compound & space group & case & functional & remark & result \\
\hline
Nb6GeSb & Pm-3 & - & OFR2 & - & formation energy from the elements -0.3 eV/atom \\
CrTi2NbN4 & R3m & - & TPSS & - & magnetic moment 0.3 μB/atom \\
MgIr$_{2}$Se$_{6}$ & No. 65 & - & DFT (PBEsol) & - & formation energy from the elements -0.2 eV/atom \\
RuCo$_{2}$PdNi$_{4}$ & No. 47 & - & PBEsol+DMFT & - & maximum PM-phase persistent d-shell moment 0.887 μB; maximum instantaneous local moment of a d shell 1.664 μB; quasiparticle mass enhancement 2.078 \\
FeCo3 & Pm-3m & - & r2SCAN meta-GGA & - & cell volume per atom 11 Å³ per atom \\
CaCd$_{2}$AsSb & No. 156 & - & optPBE-vdW & - & elastic stiffness coefficient c$_{44}$ 19.45 GPa; ν (Hill average) 0.283; aggregate compressional wave velocity V$_{P}$ 3.611 km/s; isotropic aggregate V$_{S}$ 1.987 km/s; elastic-constant Debye temperature T$_{D}$ 218.7 K \\
MnIr$_{2}$Al & No. 123 & - & vdW-DF2 & - & magnetic moment 1.0 μB/atom \\
Pb2Ti4O9F2 & C2/m & -1% biaxial strain in the (010) plane & r2SCAN meta-GGA & - & longest O–neighbour distance in the first coordination sphere 2.053 Å; strain perpendicular to the (010) plane 0.710 % \\
TiIrCoPt & No. 216 & - & PBEsol+DMFT & - & calculated band gap 0.0 eV \\
Co3AgAl4 & P4/mmm & - & DFT (PBEsol) & - & density of electronic states g(E) within roughly 0.2 eV on either side of the Fermi level 0.495 states/eV per atom \\
C$_{4}$H$_{4}$GaI$_{3}$N$_{2}$ & No. 2 & +1.6% biaxial strain in the (001) plane & MVS & - & calculated band gap 2.7 eV \\
Hf₃AuN & Pm-3m, #221 & under biaxial strain of -2% in the (110) plane & DFT (PBEsol) & - & cell volume per atom 16 Å³ per atom \\
CuBC4N4 & P-43m & +1% biaxial strain in the (110) plane & B3LYP & doubtful: the step to a band edge, which was taken from another method's bands, may not hold here & calculated band gap 5.1 eV \\
FrCsAu₆Se₄ & C2/m, #12 & under biaxial strain of +2.4% in the (010) plane & HSE06 hybrid DFT & - & longest Se–neighbour distance in the first coordination sphere 2.444 Å; strain perpendicular to the (010) plane -2.467 % \\
Ag$_{3}$Rh$_{3}$Ni$_{6}$Al$_{4}$ & No. 8 & - & r2SCAN meta-GGA & - & elastic-constant Debye temperature T$_{D}$ 374.8 K \\
SrRh$_{2}$SiGe & No. 107 & - & MS1 & - & calculated band gap 0.0 eV \\